Computed values

NaDyTe2 (space group R-3m), H at an interstitial site | the study of a defect (r2SCAN+rVV10, against HSE06's band edges) | defect's formation energy in mid-gap, under the growth that favours it: 1.67 eV | formation energy of interstitial H⁺ at the valence-band top: 1.27 eV
zinc-blende beryllium telluride, Te-site Sb | the study of a defect (r2SCAN+rVV10, against HSE06's band edges, with one trapped carrier's self-interaction removed) | defect's formation energy in mid-gap, under the growth that favours it: 0.43 eV
ordered Mg0.75Zn0.25Te (space group P-43m), H at an interstitial site | the study of a defect (r2SCAN, against HSE06's band edges) | defect's formation energy in mid-gap, under the growth that favours it: 2.00 eV
BaDyAgSe3 (space group Cmcm), Se-site As | the study of a defect (r2SCAN, against HSE06's band edges, with one trapped carrier's self-interaction removed) | defect's formation energy in mid-gap, under the growth that favours it: 1.10 eV
CaSO3 (space group P-3), N on O's site | the study of a defect (r2SCAN, against HSE06's band edges, with one trapped carrier's self-interaction removed) | defect's formation energy in mid-gap, under the growth that favours it: 0.62 eV
Mg2Al2Te2SeS2 (space group P-3m1), Mg-site Li | the study of a defect (r2SCAN+rVV10, against HSE06's band edges, with one trapped carrier's self-interaction removed) | defect's formation energy in mid-gap, under the growth that favours it: 0.81 eV
ZnAlPSe (space group Pmn21), Zn-site Cu | the study of a defect (r2SCAN, against HSE06's band edges, with one trapped carrier's self-interaction removed) | defect's formation energy in mid-gap, under the growth that favours it: 0.18 eV
KSiB3 (space group R-3m), interstitial H | the study of a defect (r2SCAN+rVV10, against HSE06's band edges) | defect's formation energy in mid-gap, under the growth that favours it: 1.80 eV
Ag2CuPSe4 (space group I-4), Se-site As | the study of a defect (r2SCAN, against HSE06's band edges) | defect's formation energy in mid-gap, under the growth that favours it: 1.14 eV
AgCu2NbTe4 (space group P-42m), H at an interstitial site | the study of a defect (r2SCAN, against HSE06's band edges) | defect's formation energy in mid-gap, under the growth that favours it: 2.01 eV
Nd3BeAlS7 (space group P63), P on S's site | the study of a defect (r2SCAN, against HSE06's band edges) | defect's formation energy in mid-gap, under the growth that favours it: 1.33 eV
ZrSi2N4 (space group P-3m1), N-site C | the study of a defect (r2SCAN+rVV10, against HSE06's band edges) | defect's formation energy in mid-gap, under the growth that favours it: 1.86 eV
CuBe4BTe6 (space group C222), H at an interstitial site | the study of a defect (r2SCAN+rVV10, against HSE06's band edges) | defect's formation energy in mid-gap, under the growth that favours it: 1.02 eV
SrZnOTe (space group P63mc), Zn-site Cu | the study of a defect (r2SCAN, against HSE06's band edges, with one trapped carrier's self-interaction removed) | defect's formation energy in mid-gap, under the growth that favours it: -0.05 eV
K3YSc2Se2S4 (space group C2/m), S-site P | the study of a defect (r2SCAN, against HSE06's band edges) | defect's formation energy in mid-gap, under the growth that favours it: 1.15 eV
HgZn3Se3S (space group Cm), interstitial H | the study of a defect (r2SCAN+rVV10, against HSE06's band edges) | defect's formation energy in mid-gap, under the growth that favours it: 1.34 eV
ordered Hg0.25Zn0.75O (space group Pmn21), H at an interstitial site | the study of a defect (r2SCAN, against HSE06's band edges) | defect's formation energy in mid-gap, under the growth that favours it: -0.04 eV
Ba2GaNbO6 (space group P-3m1), Ba-site K | the study of a defect (r2SCAN, against HSE06's band edges, with one trapped carrier's self-interaction removed) | defect's formation energy in mid-gap, under the growth that favours it: -0.01 eV
CuCd2GaS4 (space group P2), Cd-site In | the study of a defect (r2SCAN, against HSE06's band edges) | defect's formation energy in mid-gap, under the growth that favours it: -0.36 eV
SrAl2Te4 (space group I422), H at an interstitial site | the study of a defect (r2SCAN, against HSE06's band edges) | defect's formation energy in mid-gap, under the growth that favours it: 1.89 eV
lanthanum metaborate (LaB3O6) (space group C2/c), H at an interstitial site | the study of a defect (r2SCAN, against HSE06's band edges) | defect's formation energy in mid-gap, under the growth that favours it: 1.75 eV
Bi7As9O24 (space group P1), Ge on As's site | the study of a defect (r2SCAN+rVV10, against HSE06's band edges) | defect's formation energy in mid-gap, under the growth that favours it: 0.79 eV
Cu2ScGaO4 (space group C2/c), O-site N | the study of a defect (r2SCAN, against HSE06's band edges, with one trapped carrier's self-interaction removed) | defect's formation energy in mid-gap, under the growth that favours it: 2.92 eV
Sr3Te2Br2 (space group R-3m), Rb on Sr's site | the study of a defect (r2SCAN+rVV10, against HSE06's band edges, with one trapped carrier's self-interaction removed) | defect's formation energy in mid-gap, under the growth that favours it: 0.39 eV